Calculated properties

HSE06 predicts that Asᵢ in ZrPbO₃ [Pbam] has a nearest-neighbour distance dNN of As (neighbour: O), charge +5 of 1.77 Å, a nearest-neighbour distance dNN of As (neighbour: O), charge +3 of 1.75 Å, a nearest-neighbour distance dNN of As (neighbour: O), charge +2 of 1.80 Å, a nearest-neighbour distance dNN of As (neighbour: O), charge -1 of 2.12 Å and a nearest-neighbour distance dNN of As (neighbour: Pb), charge -3 of 2.68 Å.
r²SCAN + T-matrix and Boltzmann transport gives K substituting for Zn in wurtzite zinc oxide (charge -1, no free-carrier scattering, 1e20 defects/cm³, averaged over directions) (remark: this method missed its lab check on dopants that give free carriers; the defect's scattering is probably a little low) a lattice thermal conductivity reduction at 300 K of 37 % and an additional thermal resistivity at 300 K of 12 m K/kW.
r²SCAN on HSE06 geometries predicts that Ni_Si in sinoite (Si₂N₂O) (charge state -2, total spin 1, approximate point group C1) has a total spin population on the N atoms of 0.23 electrons, a total spin population on the Ni atoms of 1.66 electrons, a total spin population on the O atoms of 0.07 electrons and a total spin population on the Si atoms of 0.04 electrons.
harmonic transition-state theory on optB88-vdW//rev-vdW-DF2 predicts that the reaction Al(CH3CH(CH2)CH3)Cl* → Al(CH3CH(CH2)CH3)* + Cl* on Al/Ru-terminated RuAl(110) (remark: the same calculation in rev-vdW-DF2 missed its lab check on barriers) has a log10(kf/s⁻¹) at 200 °C of 9.8, a log10(kf/s⁻¹) at 300 °C of 10.4, a log10(kf/s⁻¹) at 400 °C of 10.7 and a log10 of the reverse rate coefficient in s⁻¹ per surface site at 300 °C, for unit coverages of the reacting species of 11.5.
PBE0-D3(BJ) on r²SCAN+rVV10 geometries gives the reaction C=C + HBr → C(Br)-CH of one molecule with one C=C bond in hydrogenated amorphous carbon (a-C:H) with 36% H (modelled as C96H54) (at one 1.35 Å bond picked for a low transition state, with the attacked C bonded to 1 H and 2 C, and the double bond's other C to 1 H and 2 C at angles of 118° and 125° to the bond) (remark: the glass is a bond-switching model; the molecule is no longer intact at the start) a calculated Eg(Γ) of the cell in the reactant complex of 1.92 eV.
RPBE ΔSCF on r²SCAN+rVV10 geometries gives an N atom (in C3H8N; bonded to 2 C, and to Ti of the surface) of reacted Ti(NEtMe)4 (split into C9H24N3Ti (on Si and Ti) and C3H8N (on Ti)) on pristine (001) facet of C54-type TiSi₂ (adsorbed at a surface density of 0.64 × 10¹⁴ per cm²) (remark: its lab check passed, but had no case like this; the thin slab distorts; the surface is metastable, as it has a lower form; other products may be lower) a N 1s core-level binding energy relative to EF (calibrated against one experimental peak) of 397.54 eV.
ωB97M-V//ωB97X-D3(BJ) predicts that the gas-phase dissociation BMe2(dmp) → BMe(dmp) + CH3 (dmp: 3-dimethylaminopropyl) (remark: not checked against measurements) has a 0 K bond dissociation energy of 4.14 eV.
r²SCAN+rVV10 gives the etch step (*O)3Si(CH3) + HF(g) + H2O(g) → (*O)3SiF + CH4(g) + H2O(g) (HF replacing CH3, with H2O as the proton's relay) on α-cristobalite SiO₂(101) surface with 4.9 single silanols/nm² (1.63 nm² supercell) a ΔE_ZPE (coadsorption of both molecules, before reaction) of 0.19 eV.
HSE06 on r²SCAN geometries predicts that a Zn atom (bonded to 3 O and 1 H; to 3 O without the defect; 1.70 Å from the defect) at an O vacancy holding one H (charge -1; as H on metal; the missing O was bonded to 1 Ga and 3 Zn; nearest metals Zn at 1.7 Å, Zn at 1.9 Å, Ga at 2.2 Å, Zn at 2.6 Å and Ga at 3.2 Å) in amorphous Ga-Zn oxide (Ga:Zn = 1:1) (remark: such values missed their lab check; a learned potential made the glass; metals trap two of the electrons) has a ⁶⁷Zn quadrupolar coupling constant C_Q of 25.5 MHz.
r²SCAN+rVV10 gives a Ge dangling bond backed by two Ge atoms and one Si atom near the interface of SiO₂ on Si₀.₂₅Ge₀.₇₅(001) at its own lattice constant (0.5 Å into the Si0.25Ge0.75 from interface 2, total charge 0, reaction: Ge• + H2O → Ge-OH + H) (remark: one path at one site in one model; the bonds that change differ from those named; the released atom ends up bonded, not free; may include a change elsewhere in the stack; not checked against measurements) a saddle-point energy relative to the neutral dangling bond and H₂O at infinite separation of 0.62 eV and a formation energy of the final state from the neutral dangling bond and gas-phase H₂O of -0.14 eV.
HSE06 on r²SCAN+rVV10 geometries predicts that a free-standing (010) slab of polar orthorhombic (Pca21) Hf₀.₅Zr₀.₅O₂ with 6 cation layers ([001] polar axis, Hf and Zr on alternating atomic planes, HF adsorbed on both surfaces at 2 per 27 Å² each) (remark: not checked against measurements; the bare film is only metastable) has an E_ads per HF on the clean slab (negative if exothermic) of -2.211 eV.
B3LYP-D4/C-PCM gives the second transition state in the aqueous oxidation of the Si-Si bond of SiH2(SiH3)-SiH3 (a cluster model of silicon) by H2O2 (2 further explicit waters, etchant at 1 mol/L, multistep oxidation; at this point: Si-O forms, Si-Si breaks and O-O breaks) a d(Si–Si) for the bond to the leaving group of 2.403 Å, an absolute value of the imaginary frequency of 122 1/cm, an internuclear distance of the nascent Si–O bond of 2.673 Å and an entering group–reaction centre–leaving group angle of 44 deg.
harmonic transition-state theory on r²SCAN+rVV10//rev-vdW-DF2 gives the reaction ZrCp2Cl2* + H* → ZrCpCl2* + CpH* on Al-terminated D023-ZrAl3(110) (remark: the same calculation in rev-vdW-DF2 missed its lab check on barriers; a lower path, on which other bonds change too, may exist; only an estimate, as no saddle converged) a base-10 logarithm of the per-site forward rate constant in s⁻¹ at 200 °C and unit coverages of -5.1, a base-10 logarithm of the per-site forward rate constant in s⁻¹ at 300 °C and unit coverages of -2.0, a base-10 logarithm of the per-site forward rate constant in s⁻¹ at 400 °C and unit coverages of 0.3 and a log10 of the reverse rate coefficient in s⁻¹ per surface site at 300 °C, for unit coverages of the reacting species of -3.3.
binary-encounter-Bethe (BEB) theory on G0W0 levels//ωB97X-D3(BJ) predicts that gaseous BCl(OH) (name: chloro(hydroxo)boron) (remark: not checked against measurements) has an electron energy E_max at peak ionization cross section of 76 eV.
PBEsol on r²SCAN+rVV10 geometries gives a free-standing (011) slab of polar orthorhombic (Pca21) ZrO₂ with 8 cation layers (polarization along c, 1 F⁻ adsorbed on the positive surface and 1 H⁺ on the negative surface per 38 Å² cell) (remark: not checked against measurements; the bare film is only metastable) an E_ads per charge pair put on the faces of the bare film by taking up HF (negative if favourable) of -3.053 eV.
HSE06 gives a Ga vacancy near the interface of HfO2 on GaAs(110) (7.1 Å into the GaAs from interface 2, the lower (110) face of GaAs against HfO2, at a site bonded to 4 As) (remark: one site in one model; a metastable level; the defect moves or rebonds away from this site; this method missed its lab check) a vertical transition level relative to the valence band maximum of GaAs, q = +1 → 0 of 1.34 eV, a reorganisation energy released in charge state 0 after vertical charge transition from +1 of 0.50 eV, a vertical transition level relative to the valence band maximum of GaAs, q = 0 → +1 of 0.42 eV, a reorganisation energy released in charge state +1 after vertical charge transition from 0 of 0.41 eV and a mass-weighted displacement ΔQ between charge states +1 and 0 of 5.8 amu^½ Å.
HSE06 gives Na_Ba in rhombohedral TiBaO₃ [R3m] (using elemental reference phases for the atomic chemical potentials) (remark: not checked against measurements) an E_form (EF at midgap) of 3.61 eV, a thermodynamically stable charge state at EF = E_VBM + Eg/2 of -1 e, a formation energy at the VBM for charge state +3 of 2.48 eV, a formation energy at the VBM for charge state +2 of 3.19 eV, a formation energy at the VBM for charge state +1 of 4.00 eV and a formation energy at the VBM for charge state -1 of 5.69 eV.
HSE06 ΔSCF on r²SCAN geometries predicts that the (Au_Si + Ga_Si) complex in diamond cubic Si (charge -2, atom: Au with 3 Si at 2.36 Å and 1 Ga at 2.61 Å, part of the defect) (remark: such values missed their lab check, which had only other elements; the reference defect: the ground state's spin is unsure; one k-point can split like atoms by about 0.3 eV; the frozen core may make Au's shifts too large) has an Au 4f XPS chemical shift vs. Au on the Si site (q = -1) of -0.74 eV.
r²SCAN on HSE06 geometries gives N on C's site next to S on C's site in 4H-SiC [P63mc] (4H polytype, charge 0, spin 1/2, on the hexagonal site of C and the quasi-cubic site of C, about Cs symmetry, nucleus: C with 4 Si at 1.89 to 1.90 Å, 3.56 Å from the atom with the most spin) (remark: probably depends on the cell's size; in a test radical the isotropic part was over 25% off the all-electron value) an isotropic HFCC for ¹³C of 29.1 MHz and a dipolar part of the ¹³C hyperfine interaction, (A∥ − A_iso)/2 of 0.13 MHz.
PBEsol gives Co migration by the interstitial mechanism in cubic Y2O3 [Ia-3] (path: the lowest for long-range travel, charge +1) (remark: not checked against measurements) a migration energy ΔEm of 1.11 eV and an activation volume for migration (positive when the barrier increases with pressure) of 2.2 Å^3.
r²SCAN+rVV10 on rescaled PBEsol geometries gives triangular 6-atom Ir islands on the (111) surface of Ir [Fm-3m] (unreconstructed, one layer high on the crystal's own sites, 6×6 cell, one bounded by A steps (square microfacets) and one by B steps (triangular microfacets)) (remark: not checked against measurements; includes the corners and the periodic images) an energy difference between A-step and B-step islands (EA − E_B) of 552 meV and an energy of the A-step island relative to the B-step island, per interatomic spacing along the perimeter of 53.1 meV.
r²SCAN with half a core hole predicts that an O atom (neighbours In at 2.13 Å (which has 6 O), In at 2.14 Å (6 O), In at 2.21 Å (6 O)) in amorphous In-Ga-Zn-O (In:Ga:Zn = 4:1:1) (pristine, quenched model 1, 1 eV broadening, energies calibrated against the measured ZnO peak) (remark: not checked against measurements; a learned potential made the glass) has a peak absorption cross section at the oxygen K edge (1st peak out of 3) of 1.12 Mb, an O K-edge XAS intensity at the top of peak 2 of 3 (as a cross section) of 0.99 Mb and a σ_peak (O K-edge XAS, peak 3 of 3) of 0.79 Mb.
HSE06 on r²SCAN geometries gives a Ga atom (with a share of the trapped electrons; neighbours O at 1.90, 1.91, 1.93 and 2.21 Å; nearest metal Ga at 2.48 Å; 1.76 Å from the defect) at an O vacancy with one H 2.6 Å away (charge -1; as H on metal; the missing O was bonded to 4 Ga; the metals nearest to the vacant site are Ga at 1.5 Å, Ga at 1.8 Å, Ga at 2.3 Å, Ga at 2.3 Å and Ga at 3.3 Å) in amorphous Ga2O3 (remark: such values missed their lab check; a learned potential made the glass; metals trap two of the electrons) a ⁷¹Ga quadrupolar coupling constant C_Q of -20.8 MHz and an electric field gradient asymmetry parameter of 0.14.
r²SCAN+rVV10 predicts that a wurtzite-phase Al₀.₈₆B₀.₁₄N (0001) layer between two grounded Nb-terminated NbN (111) contacts (thickness: 8 cation planes, alloy ordering: zigzag chains of the minority cation, electrodes: B1 NbN strained to the film, domain state: single) (remark: the same calculation in HSE06 missed its lab check; an electrode reconstructed; an interface reacted) has an electron injection barrier at the electrode from which the polarization points away of 2.02 eV, an electron Schottky barrier height with polarization pointing toward the interface of 2.46 eV, a hole barrier height for polarization directed away from the interface of 3.10 eV and a depth of the valence-band maximum below the electrode Fermi level (P toward the interface) of 2.66 eV.
r²SCAN-D4/SMD//B3LYP-D4 predicts that aqueous-phase scission of the tantalum–oxygen bond in TaO(OH)₂-OTaO(OH)₂ (a molecular model for Ta₂O₅) by H₃PO₄ (4 additional explicit waters, etchant concentration 1 mol/L, via initial coordination of the entering group to the metal) (remark: this method missed its lab check; the metal has fewer neighbors than in many solids, so may react far more easily than its film; the metal may hold too few waters; ωB97M-V's barriers on metals are below measured ones; forms with a further bridge, which can be much lower, were left out) has a ΔG‡ at 25 °C (maximum rise in G from the reactants or any prior minimum) of 61.9 kJ mol⁻¹ and a decadic logarithm of the Eyring–Polanyi rate per bond in s⁻¹ at 25 °C with etchant at 1 mol dm⁻³ of 1.9.
r²SCAN+rVV10 predicts that rock salt AlN with B on 4.17% of the cation sites and Lu on 4.17% of the cation sites (stress-free, one quasi-random Al44B2Lu2N48 cell) has an effective coordination number (ECN) of N of 5.3 and a mean bond length of nitrogen atoms of 1.970 Å.
r²SCAN+rVV10 gives a short-circuited Mo(110)/HfO₂(001)/Mo(110) capacitor with a polar Pca2_1 film (8-cation-plane slab, molybdenum in the bcc structure strained in plane to fit the ferroelectric, abrupt interfaces, no domain walls, polarization taken relative to the cubic CaF2-type phase) (remark: this method missed its lab check; includes any change in the interface's bonding) a switching-induced shift of the electron injection barrier (P away from minus toward the electrode) of -0.44 eV and an eff. screening length of -0.033 Å.
rev-vdW-DF2 gives the band of the antisymmetric C-H stretch of CH3 bonded to two Zn (the lower in wavenumber of 2 such; one mode per cell) at the reacting site after the step AlMe2* → AlMe* + Me* (earlier: AlMe3 monomer dissociates at its bond to Me) on bare amorphous InGaZnO₄ (1.2 nm² supercell) (remark: such values missed their lab check in r2SCAN+rVV10; one small patch, and a learned potential made the glass; the product may have lower forms) a harmonic frequency ω of 2953 1/cm.
r²SCAN+rVV10 gives a free-standing (010) slab of polar orthorhombic (Pca21) HfO₂ with 6 cation layers (P ∥ c, 2 NH₃(ads) per face, 26 Å² cell) (remark: not checked against measurements) an interlayer relaxation between cation layers 1 and 2 relative to the bulk (numbered from the surface, averaged over both faces) of -2.6 % and an interlayer relaxation between cation layers 3 and 4 relative to the bulk (numbered from the surface, averaged over both faces) of -0.6 %.
r2SCAN gives an O atom (bonded to 1 In and 3 Zn; 3.40 Å from the defect) at interstitial H (charge +1; as a hydroxyl; nearest metals Zn at 2.4 Å, Zn at 2.4 Å, Zn at 2.5 Å, Zn at 2.6 Å and In at 2.8 Å) in amorphous In-Zn oxide (In:Zn = 1:2) (remark: such values missed their lab check; a learned potential made the glass) a ¹⁷O QCC (C_Q) of 1.45 MHz and an electric field gradient asymmetry parameter of 0.83.
HSE06-D3(BJ)//r²SCAN+rVV10 predicts that YF3(010) with one added YF3 unit (1.66 nm² cell) has a highest occupied energy level of the slab with respect to vacuum of -10.44 eV and a slab EC relative to the vacuum level of -1.92 eV.
r²SCAN+rVV10 gives atomic N adsorbed on hydroxylated tetragonal SrTiO3(001), SrO-ended, with 3.3 OH that bridge two Sr and 3.3 lattice OH per nm² (adsorbate surface density 0.83 × 10¹⁸ m⁻²) (remark: the real surface's reconstruction is left out; the surface is metastable, as it has a lower form; a bond of the surface opens) an adsorption-induced deformation energy of the surface of 3.89 eV, an adsorbate-surface interaction energy E_int at the adsorbed geometry of -5.68 eV, a non-local van der Waals contribution to the adsorption energy of -0.11 eV, a ZPE change on adsorption of 0.11 eV and a highest harmonic wavenumber of the adsorbate of 1288 1/cm.